Crystal & Case & Method & Remark & Result \\
\hline
interstitial H in amorphous In-Ga oxide (In:Ga = 1:2) & mean over samples & HSE06 (relaxed in HSE06) + transition-state theory with r2SCAN prefactors & a learned potential made the glass; the activation energy is too high, to judge by measurements & log10 D (cm²/s) at 100 °C, q = +1 -19.0 \\
H interstitial in amorphous In-Si-O (In:Si = 5:1) & 155-atom supercell, sample 4 & r2SCAN + transition-state theory & a learned potential made the glass; the activation energy is too high, to judge by measurements on In-Ga-Zn oxides & log10 D (cm²/s) at 100 °C, q = +1 -19.8; log10 D (cm²/s) at 200 °C, q = +1 -15.8; log10 D (cm²/s) at 300 °C, q = +1 -13.2; log10 D (cm²/s) at 400 °C, q = +1 -11.3 \\
interstitial H in amorphous In-Ga-Mg oxide (In:Ga:Mg = 1:1:1) & 154-atom sample no. 2 & DD-PBE0 + transition-state theory with r2SCAN prefactors & a learned potential made the glass; the activation energy is too high, to judge by measurements on In-Ga-Zn oxides & log10 of the defect diffusion coefficient in cm²/s at 100 °C, with the Fermi level at the CBM and trapping at charge -1 -23.0; log10 of the defect diffusion coefficient in cm²/s at 200 °C, with the Fermi level at the CBM and trapping at charge -1 -18.6; log10 of the defect diffusion coefficient in cm²/s at 300 °C, with the Fermi level at the CBM and trapping at charge -1 -15.7; log10 of the defect diffusion coefficient in cm²/s at 400 °C, with the Fermi level at the CBM and trapping at charge -1 -13.6 \\
H interstitial in amorphous In-Zn-O (In:Zn = 1:5) & 150-atom supercell, sample 4 & HISS + transition-state theory with r2SCAN prefactors & a learned potential made the glass; the activation energy is too high, to judge by measurements & log10 D (cm²/s) at 100 °C, q = +1 -16.7; log10 D (cm²/s) at 200 °C, q = +1 -13.7; log10 D (cm²/s) at 300 °C, q = +1 -11.9 \\
H interstitial in amorphous In-Sn-O (In:Sn = 9:1) & 153-atom supercell, sample 1 & HISS + transition-state theory with r2SCAN prefactors & a learned potential made the glass; the activation energy is too high, to judge by measurements on In-Ga-Zn oxides & log10 D (cm²/s) at 100 °C, q = +1 -20.5; log10 D (cm²/s) at 200 °C, q = +1 -16.3; log10 D (cm²/s) at 300 °C, q = +1 -13.4; log10 D (cm²/s) at 400 °C, q = +1 -11.5 \\
interstitial H in amorphous In-W oxide (In:W = 14:1) & 156-atom sample no. 4 & r2SCAN + transition-state theory & a learned potential made the glass; the activation energy is too high, to judge by measurements on In-Ga-Zn oxides & log10 D (cm²/s) at 100 °C, q = +1 -16.9; log10 D (cm²/s) at 200 °C, q = +1 -13.9; log10 D (cm²/s) at 300 °C, q = +1 -11.9; log10 D (cm²/s) at 400 °C, q = +1 -10.5 \\
V_O in amorphous In-Ga-O (In:Ga = 3:1 at. ratio) & 180-atom supercell, sample 5 & HSE06 + transition-state theory with r2SCAN prefactors & a learned potential made the glass; not checked against measurements; corrected for the glass's own relaxation & log10 D (cm²/s) at 100 °C, q = +2 -21.2; log10 D (cm²/s) at 200 °C, q = +2 -17.0 \\
H interstitial in low-density amorphous InGaZnO4 (4.75 g/cm³) & 168-atom supercell, sample 7 & r2SCAN + transition-state theory & a learned potential made the glass; the activation energy is too high, to judge by measurements & log10 D (cm²/s) at 100 °C, q = +1 -18.3; log10 D (cm²/s) at 200 °C, q = +1 -14.9; log10 D (cm²/s) at 300 °C, q = +1 -12.6; log10 D (cm²/s) at 400 °C, q = +1 -11.1 \\